With rSCAN, we obtain for ordered Cs0.5Rb1.5Se3 (#8) (remark: doubtful: it includes the strain energy of another functional's geometry) a formation energy of -0.93 eV per atom.

Calculations on Ca4In4Sb3As (R3m) with PBE (remark: doubtful: it includes the strain energy of another functional's geometry) yield an E_mix (ref. CaInSb and CaInAs, both R3m) of 3.666 meV per atom.